ωB97M-V/SMD//B3LYP-D4 gives the fifth intermediate in the aqueous cleavage of the Si-N bond of Si(NH2)F2-NHSiH3 (a cluster model of silicon nitride) by HF with H3PO4 (3 further explicit waters, etchant at 1 mol/L, its parts already together, associative path; at this point: adduct) a Wiberg bond order between the central Si and the leaving N of 0.48, an intrinsic atomic orbital (IAO) charge on the Si center of 1.93 e, a net atomic charge of the leaving N from IAO population analysis of -0.93 e and a Si-O Wiberg bond order (new bond) of 0.47. ωB97M-V/SMD//B3LYP-D4 predicts that the second transition state in the aqueous cleavage of the Si-N bond of Si(OH)2F-NHSiH3 (a silicon nitride cluster model) by OH⁻ with N(CH3)4⁺ (3 further explicit waters, etchant at 1 mol/L, its parts already together, associative path; at this point: H transfer) has a Wiberg bond order between the central Si and the leaving N of 0.49, an intrinsic atomic orbital (IAO) charge on the Si center of 1.86 e and a net atomic charge of the leaving N from IAO population analysis of -1.05 e. ωB97M-V/SMD//B3LYP-D4 predicts that the second transition state in the aqueous cleavage of the Si-N bond of Si(NH2)2(OH)-N(SiH3)2 (a cluster model of silicon nitride) by two HF (3 further explicit waters, etchant at 1 mol/L, its parts already together, associative path; at this point: 2 H transfers) has a Wiberg bond order between the central Si and the leaving N of 0.74, an intrinsic atomic orbital (IAO) charge on the Si center of 1.82 e and a net atomic charge of the leaving N from IAO population analysis of -1.33 e. ωB97M-V/SMD//B3LYP-D4 gives the first transition state in the aqueous cleavage of the Si-N bond of Si(CH2SiH3)(OH)2-NHSiH3 (a cluster model of SiCN) by HO2⁻ (keeping its O-O bond) (3 further explicit waters, etchant at 1 mol/L, associative path; at this point: Si-O forms) a Wiberg bond order between the central Si and the leaving N of 0.76, an intrinsic atomic orbital (IAO) charge on the Si center of 1.76 e, a net atomic charge of the leaving N from IAO population analysis of -1.18 e and a Wiberg index of the developing Si···O bond of 0.15. ωB97M-V/SMD//B3LYP-D4 gives the first transition state in the aqueous cleavage of the Si-N bond of Si(OH)3-NH2 (a cluster model of silicon nitride) by NH3 (3 further explicit waters, etchant at 1 mol/L, associative path; at this point: Si-N forms) a Wiberg bond order between the central Si and the leaving N of 0.47, an intrinsic atomic orbital (IAO) charge on the Si center of 1.84 e, a net atomic charge of the leaving N from IAO population analysis of -0.77 e and a Wiberg index of the developing Si···N bond of 0.16. ωB97M-V/SMD//B3LYP-D4 predicts that the second TS in the cleavage of the Si-N bond of Si(NH2)2(OH)-N(SiH3)2 by H3PO4 with H3O⁺ in water (cluster model of Si₃N₄) (3 further explicit waters, etchant at 1 mol/L, its parts already together, associative path; at this point: H transfer) has a Wiberg bond order between the central Si and the leaving N of 0.74, an intrinsic atomic orbital (IAO) charge on the Si center of 1.77 e and a net atomic charge of the leaving N from IAO population analysis of -1.33 e. ωB97M-V/SMD//B3LYP-D4 gives the second intermediate of the SiF3–N(SiH3)2 cluster (modelling silicon nitride) during hydrolytic cleavage of its Si–N bond in water (2 further explicit waters, in pure water, associative path; at this point: adduct) a Wiberg bond order between the central Si and the leaving N of 0.65, an intrinsic atomic orbital (IAO) charge on the Si center of 1.93 e and a net atomic charge of the leaving N from IAO population analysis of -1.33 e. ωB97M-V/SMD//B3LYP-D4 predicts that the seventh transition state in the aqueous cleavage of the Si-N bond of Si(OSiH3)2(NH2)-NHSiH3 (a cluster model of silicon oxynitride) by HF with H3PO4 (3 further explicit waters, etchant at 1 mol/L, its parts already together, associative path; at this point: Si-N breaks) has a Wiberg bond order between the central Si and the leaving N of 0.09, an intrinsic atomic orbital (IAO) charge on the Si center of 1.87 e and a net atomic charge of the leaving N from IAO population analysis of -1.00 e. ωB97M-V/SMD//B3LYP-D4 predicts that the second intermediate in the aqueous cleavage of the Si-N bond of Si(NH2)2(OH)-NHSiH3 (a cluster model of silicon nitride) by OH⁻ (6 further explicit waters, etchant at 1 mol/L, associative path; at this point: adduct) has a Wiberg bond order between the central Si and the leaving N of 0.70, an intrinsic atomic orbital (IAO) charge on the Si center of 1.75 e and a net atomic charge of the leaving N from IAO population analysis of -1.17 e. ωB97M-V/SMD//B3LYP-D4 predicts that the second transition state in the aqueous cleavage of the Si-N bond of Si(CH2SiH3)(OH)2-NHSiH3 (a cluster model of SiCN) by two HF (3 further explicit waters, etchant at 1 mol/L, its parts already together, associative path; at this point: Si-N breaks) has a Wiberg bond order between the central Si and the leaving N of 0.19, an intrinsic atomic orbital (IAO) charge on the Si center of 1.84 e and a net atomic charge of the leaving N from IAO population analysis of -0.98 e. ωB97M-V/SMD//B3LYP-D4 predicts that the fifth transition state in the aqueous cleavage of the Si-N bond of Si(OSiH3)(NH2)2-NHSiH3 (a cluster model of silicon oxynitride) by two HF (3 further explicit waters, etchant at 1 mol/L, its parts already together, associative path; at this point: 2 H transfers) has a Wiberg bond order between the central Si and the leaving N of 0.56, an intrinsic atomic orbital (IAO) charge on the Si center of 1.80 e and a net atomic charge of the leaving N from IAO population analysis of -1.07 e. ωB97M-V/SMD//B3LYP-D4 predicts that the first intermediate in the aqueous cleavage of the Si-N bond of SiF3-N(SiH3)2 (a cluster model of silicon nitride) by acetic acid (3 further explicit waters, etchant at 1 mol/L, associative path; at this point: adduct) has a Wiberg bond order between the central Si and the leaving N of 0.75, an intrinsic atomic orbital (IAO) charge on the Si center of 1.98 e, a net atomic charge of the leaving N from IAO population analysis of -1.34 e and a Si-O Wiberg bond order (new bond) of 0.57. ωB97M-V/SMD//B3LYP-D4 gives intermediate 2 of the aqueous Si(OH)3-NHSiH3 + HF2⁻ reaction (silicon nitride cluster model, Si–N cleavage) (no further explicit waters, etchant at 1 mol/L, associative path; at this point: adduct) a Wiberg bond order between the central Si and the leaving N of 0.40, an intrinsic atomic orbital (IAO) charge on the Si center of 1.90 e, a net atomic charge of the leaving N from IAO population analysis of -0.97 e and a Si-F Wiberg bond order (new bond) of 0.50. ωB97M-V/SMD//B3LYP-D4 gives the third transition state in the aqueous cleavage of the Si-N bond of Si(OSiH3)(NH2)2-NHSiH3 (a cluster model of silicon oxynitride) by F⁻ with NH4⁺ (3 further explicit waters, etchant at 1 mol/L, its parts already together, associative path; at this point: Si-N breaks) a Wiberg bond order between the central Si and the leaving N of 0.18, an intrinsic atomic orbital (IAO) charge on the Si center of 1.85 e and a net atomic charge of the leaving N from IAO population analysis of -0.99 e. ωB97M-V/SMD//B3LYP-D4 predicts that intermediate 2 of the aqueous Si(NH2)2(OH)-NHSiH3 + HF2⁻ reaction (silicon nitride cluster model, Si–N cleavage) (6 further explicit waters, etchant at 1 mol/L, associative path; at this point: adduct) has a Wiberg bond order between the central Si and the leaving N of 0.51, an intrinsic atomic orbital (IAO) charge on the Si center of 1.78 e, a net atomic charge of the leaving N from IAO population analysis of -0.97 e and a Si-F Wiberg bond order (new bond) of 0.49. ωB97M-V/SMD//B3LYP-D4 gives the third intermediate in the aqueous cleavage of the Si-N bond of Si(NH2)2-NH in the ring Si(NH2)2NH(SiH2NH)3 (a cluster model of silicon nitride) by acid hydrolysis with H3O⁺ (3 further explicit waters, etchant at 1 mol/L, associative path; at this point: adduct) a Wiberg bond order between the central Si and the leaving N of 0.76, an intrinsic atomic orbital (IAO) charge on the Si center of 1.73 e, a net atomic charge of the leaving N from IAO population analysis of -1.18 e and a Si-O Wiberg bond order (new bond) of 0.73.